Calculated properties

Within r²SCAN, an additional N atom in a-Ta₅₀Si₂₀N₃₀ (averaged over the simulated samples) (remark: not checked against measurements; the glass itself settled at a site, which makes this unsure; a learned potential made the glass) is found to have a zero-point shift in the most-stable-site solution energy relative to N₂(g) of 0.03 eV.